Computed values

compound; symmetry; functional; remark; enthalpy of mixing ΔH_mix from the Pnnm end members MgTa₂S₄ and MgTa₂Se₄ [meV atom⁻¹]
MgTa2Se2S2; Pnnm; revPBE0; doubtful: it includes the strain energy of another functional's geometry; 5.852